Calculated properties

compound  symmetry  system  theory  remark  result
La8As3Se5  R-3m  neutral lanthanum vacancy (V_La) (next to 2 As and 4 Se), 32-atom simulation cell, with respect to the elemental phases  PBEsol  doubtful  E_form 3.2 eV
Ag4ZnIn2(100) slab  C2/m  t_film = 5.8 Å  optB88-vdW  -  work function φ 4.3 eV
MgLaIr2Ge2(10-10) slab  P-3m1  t_film = 3.7 Å  PBEsol  -  surface energy 1.5 J m-2
VSi2 (vanadium disilicide)  I4/mmm  neutral hydrogen interstitial (H_i), periodic cell with 27 atoms  PBEsol  -  average DOS within approximately ±0.4 eV of the Fermi level 0.396 states/eV per atom
CuAu-type copper indium disulfide  -  rhenium at the indium position (Re_In), sublattice concentration 1/8  MACE-MPA-0 (machine-learned potential)  -  substitution energy 2.6 eV
LaFeSi2(100) slab  Cmcm  t_film = 6.2 Å  optB88-vdW  doubtful: it includes the strain energy of another functional's geometry  surface energy 1.8 J m-2
ordered Al0.25Ga0.75P0.5As0.5  I4/mmm  -  vdW-DF3-opt2  -  cell volume per atom 18 Å³ per atom
SrIrZn2(10-10) slab  P63/mmc  t_film = 3.7 Å  r2SCAN+D3(BJ)  doubtful  work function φ 4.0 eV
alpha-silver gallate  -  selenium at the silver position (Se_Ag), sublattice concentration 1/7  LDA  doubtful  net spin magnetisation per cell 0.000 μ_B; largest local magnetic moment (spin contribution) 0.000 μ_B
Ta11W(010) slab  Cmmm  t_film = 6.9 Å  HISS  -  work function φ 5.0 eV
Sr2Au(001) slab  Pnnm  t_film = 11.2 Å  HSE06  -  theoretical band gap 0.0 eV
ordered CdS0.25Se0.75  P3m1  neutral sulfur vacancy (V_S) (site 1 of 2), periodic cell with 48 atoms  HSE06  -  theoretical largest spacing between adjacent energy levels near the Fermi level 1.547 eV; theoretical E_gap (HOMO-LUMO) 1.547 eV
LaAgSeSO8  P3m1  -  WC  doubtful: the cell and its end members may not have kept one structure  energy relative to the composition-weighted average of LaAgS2O8 and LaAgSe2O8 in their P-3m1 forms 7.378 meV/atom
Rb2TeSe2(110) slab  Cmc21  t_film = 19.0 Å  HSE06  -  CBM depth below vacuum 2.7 eV
SiS2 (silicon(IV) sulfide)  P21/c  zinc at the silicon position (Zn_Si), sublattice concentration 1/12  r2SCAN+rVV10  -  net spin magnetisation per cell 2 μ_B; largest local magnetic moment (spin contribution) 0.232 μ_B
CuAg3Si2S2Se4  P1  -  PBEsol  -  cell volume per atom 22 Å³ per atom